MnFe2Ni3 (Pmmm) (+0.75% biaxial strain in the (100) plane) was studied in DFT (PBEsol), where its longest Mn–neighbour distance in the first coordination sphere equals 2.493 Å and its strain perpendicular to the (100) plane equals -0.302 %. V3Mn3Sn2 (No. 38) was studied in DFT (PBEsol), where its longest Mn–neighbour distance in the first coordination sphere equals 2.795 Å. manganese (No. 69) was studied in DFT (PBE), where its longest Mn–neighbour distance in the first coordination sphere equals 2.852 Å. MnFePtPd (No. 65) (under biaxial strain of -2% in the (001) plane) was studied in DFT (PBEsol), where its longest Mn–neighbour distance in the first coordination sphere equals 2.765 Å and its strain perpendicular to the (001) plane equals 1.467 %. Within r2SCAN meta-GGA, Cs2MnTe2 (No. 72) (uniaxial [010] strain of -1.5%) is found to have a longest Mn–neighbour distance in the first coordination sphere of 2.782 Å and an average transverse strain of 0.359 %. MnFePd3Ni3 (No. 38) (uniaxial [010] strain of -0.75%) was studied in DFT (PBE), where its longest Mn–neighbour distance in the first coordination sphere equals 2.705 Å and its average transverse strain equals 0.279 %. manganese telluride (No. 194) ((0001)-plane biaxial strain: +2%, cell clamped out of plane) was studied in DFT (PBEsol) (remark: doubtful), where its longest Mn–neighbour distance in the first coordination sphere equals 3.095 Å. Within DFT (PBEsol), MnFe4Co3 (No. 6) (uniaxial [001] strain of -1%) is found to have a longest Mn–neighbour distance in the first coordination sphere of 2.447 Å and an average transverse strain of 0.224 %. MnFe4Ni11 (No. 8) (under biaxial strain of +1.2% in the (010) plane) was studied in DFT (PBE), where its longest Mn–neighbour distance in the first coordination sphere equals 2.603 Å and its strain perpendicular to the (010) plane equals -1.470 %. Within DFT (PBEsol), MnFeNi2 (Pmmm) (+2% biaxial strain in the (001) plane) is found to have a longest Mn–neighbour distance in the first coordination sphere of 2.532 Å and a strain perpendicular to the (001) plane of -1.071 %.